Formula  System  Method  Remark  Result
am-Ga₂O₃  10 O atoms (those within 4 Å of the defect) at an O vacancy (charge 0; the missing O was bonded to 3 Ga; nearest metals Ga at 1.1 Å, Ga at 1.7 Å, Ga at 2.6 Å, Ga at 3.1 Å and Ga at 3.5 Å)  r2SCAN meta-GGA  not checked against measurements; a learned potential made the glass  mean initial-state O 1s binding-energy shift (relative to the same atoms without the defect) 0.07 eV
amorphous InGaZnO_x (In/Ga/Zn molar ratio 4/1/1)  19 non-hydroxyl O atoms (those within 4 Å of the defect) at an O vacancy holding two H (charge +2; as one H on metal and a hydroxyl; the missing O was bonded to 3 In and 1 Zn; nearest metals Zn at 1.9 Å, In at 2.1 Å, In at 2.2 Å, In at 2.4 Å and In at 3.6 Å)  r2SCAN meta-GGA  not checked against measurements; a learned potential made the glass; without the cell's charged background, about 0.2 eV higher per unit of positive charge  mean initial-state O 1s binding-energy shift (relative to the same atoms without the defect) 0.19 eV
a-InGaZnO₄ obtained at a quenching rate of 3 K ps⁻¹  96 O atoms, quenched structure 8, no defects  r2SCAN meta-GGA  not checked against measurements; a learned potential made the glass  mean initial-state O 1s binding-energy shift (of the 4 bonded to 2 In and 1 Zn, relative to the mean of all) -0.43 eV; mean initial-state O 1s binding-energy shift (of the 6 bonded to 2 In and 2 Zn, relative to the mean of all) -0.03 eV; mean initial-state O 1s binding-energy shift (of the 5 bonded to 3 In and 1 Ga, relative to the mean of all) 0.28 eV; mean initial-state O 1s binding-energy shift (of the 4 bonded to 3 In and 1 Zn, relative to the mean of all) -0.01 eV; mean initial-state O 1s binding-energy shift (of the 7 bonded to 1 In and 2 Ga, relative to the mean of all) -0.09 eV; mean initial-state O 1s binding-energy shift (of the 5 bonded to 1 In, 2 Ga and 1 Zn, relative to the mean of all) 0.34 eV
amorphous In-Ga-Zn oxide (In:Ga:Zn = 10:1:1)  12 O atoms (those within 4 Å of the defect) at interstitial H (charge -1; as H on metal; nearest metals In at 1.7 Å, In at 2.2 Å, Zn at 2.3 Å, Zn at 3.4 Å and In at 3.5 Å)  r2SCAN meta-GGA  not checked against measurements; a learned potential made the glass; usually not the lowest form at this charge; includes a lasting rearrangement of the glass; without the cell's charged background, about 0.2 eV higher per unit of positive charge  mean initial-state O 1s binding-energy shift (relative to the same atoms without the defect) 0.06 eV
amorphous In-Ga-O with In:Ga = 1:1  13 non-hydroxyl O atoms (those within 4 Å of the defect) at interstitial H (charge +1; as a hydroxyl; nearest metals In at 2.6 Å, In at 2.7 Å, Ga at 2.8 Å, In at 2.8 Å and Ga at 2.9 Å)  r2SCAN meta-GGA  not checked against measurements; a learned potential made the glass; without the cell's charged background, about 0.2 eV higher per unit of positive charge  mean initial-state O 1s binding-energy shift (relative to the same atoms without the defect) 0.16 eV
amorphous InGaZnO_x (In/Ga/Zn molar ratio 2/1/3)  14 non-hydroxyl O atoms (those within 4 Å of the defect) at interstitial H (charge -1; as a hydroxyl; nearest metals Zn at 2.4 Å, Ga at 2.5 Å, In at 2.7 Å, In at 2.7 Å and In at 2.7 Å)  r2SCAN meta-GGA  not checked against measurements; a learned potential made the glass; metals trap two of the electrons, and in HSE06 such forms are almost never as stable as charge +1; includes a lasting rearrangement of the glass; without the cell's charged background, about 0.2 eV higher per unit of positive charge  mean initial-state O 1s binding-energy shift (relative to the same atoms without the defect) -0.02 eV
amorphous In-Zn-O with In:Zn = 2:1  18 O atoms (those within 4 Å of the defect) at an O vacancy holding two H (charge 0; as two H on metals; the missing O was bonded to 2 In and 2 Zn; nearest metals In at 2.1 Å, Zn at 2.2 Å, Zn at 2.3 Å, In at 2.3 Å and Zn at 3.3 Å)  r2SCAN meta-GGA  not checked against measurements; a learned potential made the glass  mean initial-state O 1s binding-energy shift (relative to the same atoms without the defect) 0.02 eV
amorphous In₃GaZn₂O₈ capped with amorphous Al₂O₃  model's 2 O atoms bonded to two Ga and two Zn in the amorphous In3GaZn2O8 in a stack  PBEsol on HSE06 geometries  atoms' shifts narrowly missed their lab check; one small model of the interface  mean initial-state O 1s binding-energy shift (relative to the mean line inside the amorphous In3GaZn2O8) 0.68 eV; lowest initial-state O 1s binding-energy shift (relative to the mean line inside the amorphous In3GaZn2O8) 0.60 eV; highest initial-state O 1s binding-energy shift (relative to the mean line inside the amorphous In3GaZn2O8) 0.77 eV
amorphous In-Ga-Zn oxide (In:Ga:Zn = 1:3:6)  12 O atoms (those within 4 Å of the defect) at an O vacancy (charge 0; the missing O was bonded to 1 In, 2 Ga and 1 Zn; nearest metals Ga at 1.7 Å, Ga at 1.7 Å, Zn at 1.8 Å, In at 2.7 Å and Ga at 3.2 Å)  r2SCAN meta-GGA  not checked against measurements; a learned potential made the glass  mean initial-state O 1s binding-energy shift (relative to the same atoms without the defect) 0.04 eV
amorphous InGaZn₄O₇ capped with amorphous Al₂O₃  model's 7 O atoms bonded to three Zn and one In in the amorphous InGaZn4O7 in a stack  PBEsol on HSE06 geometries  atoms' shifts narrowly missed their lab check; one small model of the interface  mean initial-state O 1s binding-energy shift (relative to the mean line inside the amorphous InGaZn4O7) -0.34 eV; lowest initial-state O 1s binding-energy shift (relative to the mean line inside the amorphous InGaZn4O7) -0.59 eV; highest initial-state O 1s binding-energy shift (relative to the mean line inside the amorphous InGaZn4O7) -0.05 eV
amorphous InGaZnO_x (In/Ga/Zn molar ratio 1/2/1)  13 O atoms (those within 4 Å of the defect) at an O vacancy (charge +2; the missing O was bonded to 1 In and 2 Ga; nearest metals In at 1.8 Å, Ga at 2.1 Å, Ga at 2.9 Å, Zn at 3.2 Å and Ga at 3.3 Å)  r2SCAN meta-GGA  not checked against measurements; a learned potential made the glass; without the cell's charged background, about 0.2 eV higher per unit of positive charge  mean initial-state O 1s binding-energy shift (relative to the same atoms without the defect) 0.27 eV
amorphous InGaZnO_x (In/Ga/Zn molar ratio 2/1/1)  99 O atoms, quenched structure 6, no defects  r2SCAN meta-GGA  not checked against measurements; a learned potential made the glass  mean initial-state O 1s binding-energy shift (of the 11 bonded to 3 In and 1 Ga, relative to the mean of all) 0.19 eV; mean initial-state O 1s binding-energy shift (of the 10 bonded to 3 In and 1 Zn, relative to the mean of all) 0.11 eV; mean initial-state O 1s binding-energy shift (of the 4 bonded to 4 In, relative to the mean of all) -0.19 eV; mean initial-state O 1s binding-energy shift (of the 8 bonded to 1 In and 2 Ga, relative to the mean of all) 0.11 eV; mean initial-state O 1s binding-energy shift (of the 3 bonded to 1 In, 2 Ga and 1 Zn, relative to the mean of all) 0.28 eV; mean initial-state O 1s binding-energy shift (of the 4 bonded to 1 In, 1 Ga and 1 Zn, relative to the mean of all) -0.18 eV
amorphous In-Zn-O with In:Zn = 1:3  19 non-hydroxyl O atoms (those within 4 Å of the defect) at an O vacancy holding two H (charge +2; as one H on metal and a hydroxyl; the missing O was bonded to 3 In and 1 Zn; nearest metals Zn at 2.1 Å, In at 2.1 Å, In at 2.2 Å, In at 2.7 Å and Zn at 2.8 Å)  r2SCAN meta-GGA  not checked against measurements; a learned potential made the glass; without the cell's charged background, about 0.2 eV higher per unit of positive charge  mean initial-state O 1s binding-energy shift (relative to the same atoms without the defect) 0.09 eV
HfO₂ (orthorhombic, (100) orientation) on Al₂O₃ (amorphous)  model's 4 O atoms bonded to four Al in the amorphous Al2O3 in a stack  PBEsol on HSE06 geometries  atoms' shifts narrowly missed their lab check; one small model of the interface; the band offset between the layers probably has the wrong sign  mean initial-state O 1s binding-energy shift (relative to the mean line inside the orthorhombic HfO2) -0.03 eV; lowest initial-state O 1s binding-energy shift (relative to the mean line inside the orthorhombic HfO2) -0.33 eV; highest initial-state O 1s binding-energy shift (relative to the mean line inside the orthorhombic HfO2) 0.23 eV
am-In₂O₃  12 O atoms (those within 4 Å of the defect) at an O vacancy (charge +2; the missing O was bonded to 3 In; nearest metals In at 2.4 Å, In at 2.6 Å, In at 2.8 Å, In at 3.8 Å and In at 3.9 Å)  r2SCAN meta-GGA  not checked against measurements; a learned potential made the glass; without the cell's charged background, about 0.2 eV higher per unit of positive charge  mean initial-state O 1s binding-energy shift (relative to the same atoms without the defect) 0.20 eV
film of Al₂O₃ on SiO₂-covered Si(001)  model's 18 O atoms bonded to two Si in the amorphous SiO2 on the channel's upper face in a stack  PBEsol on HSE06 geometries  atoms' shifts narrowly missed their lab check; one small model of the interface  mean initial-state O 1s binding-energy shift (relative to the mean line inside the amorphous SiO2 on the channel's upper face) -0.02 eV; lowest initial-state O 1s binding-energy shift (relative to the mean line inside the amorphous SiO2 on the channel's upper face) -0.22 eV; highest initial-state O 1s binding-energy shift (relative to the mean line inside the amorphous SiO2 on the channel's upper face) 0.42 eV